SCAN gives rhombohedral ZnHg3CdSe5 (space group R3m) (remark: doubtful: it includes the strain energy of another functional's geometry) a formation energy per atom of -0.39 eV per atom.
DFT-r2SCAN predicts that cubic PbCa3F8 (space group Pm-3m) has a volume of 14.4 Å^3/atom.